At the r²SCAN level, W4Ru6NiPt (space group P1) shows a DOS within ~0.4 eV of EF of 0.956 states/eV per atom and an alloy formation enthalpy from the Cm parent compounds W2Ru3Ni and W2Ru3Pt of -1.188 meV/atom.
According to HSE12, a Pt_{Ni} center (site 1 of 3) in Y4RhNi3 (space group Pmm2) (1 of 12 replaced) has a DOS within ~0.4 eV of EF of 0.506 states/eV per atom.
According to HSE06, a neutral Hf_{Zr} center in HfZrGe2As2 (space group P4mm) (relative to the pure elements, supercell of 24 atoms) (remark: doubtful: it includes the strain energy of another functional's geometry) has a formation energy E_f of 0.32 eV.
At the r²SCAN level, a Pb_{Sn} center (site 1 of 2) in La8Sn5P (space group I-4) (1 of 10 replaced) shows a substitutional energy of 0.19 eV.
At the PBEsol level, Y2IrGa3 (space group P6_3/mmc) shows a lowest ω_opt(Γ) (< 0 if imaginary) of 87.52 1/cm.
According to LDA, the (100) surface of indium(III) phosphide (space group P4_2/mnm) (t_film = 7.2 Å) has an electron affinity (EA) of 4.29 eV. Experiment gives InP (F-43m) an electron affinity of 4.3 eV ((100) face, cleaned and annealed surface, UV photoemission).
According to r²SCAN, a neutral Vac_{Cd} center (next to 4 S) in Cd2Zn3S3Se2 (space group Imm2) (relative to the pure elements, supercell of 30 atoms) has a formation energy E_f of 4.29 eV.
According to optB88-vdW, the (11-20) surface of BaSrZn2Sn2 (space group P-3m1) (t_film = 6.9 Å) (remark: doubtful: it includes the strain energy of another functional's geometry) has a surface energy of 0.81 J/m2.
At the HSE06 level, a (101) film of CoIn2 (about 8 Å thick, with Ni for the outermost Co) shows a calculated energy band gap of 0.00 eV.
At the PBEsol level, the (100) surface of In2TeS4 (space group I4/m) (t_film = 10.9 Å) shows an electron affinity (EA) of 4.65 eV.
According to LDA, an isolated sheet of TaPtS2Se2 (space group Cm) (4 monolayers) (remark: doubtful) has a workfunction of 5.01 eV.
At the HSE06 level, La4AgIn (space group P4/mmm) shows a DOS within ~0.2 eV of EF of 0.935 states/eV per atom.
At the HSEsol level, MgCdHg3S5 (space group R3m) shows a calculated direct gap Eg,dir of 0.992 eV and a hole effective mass mh* harmonically averaged over directions of 0.272 mₑ.
According to PET-OMAD-S (machine-learned potential), the (010) surface of MgZn4Se4Te (space group Cm) (6.1 Å film) has a surface energy of 0.41 J/m2.
According to HSE06, CoNi3Cu2 (space group Pmn2_1) (remark: doubtful: it includes the strain energy of another functional's geometry) has a formation enthalpy of 0.01 eV per atom.
At the SOGGA level, Ga substituting for Zn (site 2 of 2) in CaAu6Zn6 (space group C2/m) (1 in 12) (remark: doubtful: it includes the strain energy of another functional's geometry) shows a substitutional energy of 0.06 eV.